Computed values

Formula; Symmetry; Case; Method; Result
Co4HfZrSi4; C2/m; +2% uniaxial strain along [100]; MACE-MPA-0 (machine-learned potential); "energy difference ΔE with respect to the unstrained lattice 3.410 meV per atom; uniaxial stress (tension positive) 4.012 GPa"
Mo3Se4Te4W; Pm, No. 6; +2.25% biaxial strain in the (001) plane; rev-vdW-DF2; half-trace of the in-plane stress tensor (compression negative) 3.683 GPa